With PET-MAD-S 1.6 (machine-learned potential), we obtain for rhombohedral Cd4Zn3SeTe6 (R3m, No. 160) an energy of formation of -0.59 eV per atom.

Calculations on orthorhombic copper gold telluride (CuAuTe) (Cmcm, No. 63) with TPSS (remark: doubtful: it includes the strain energy of another functional's geometry) yield an energy of formation of 0.16 eV per atom.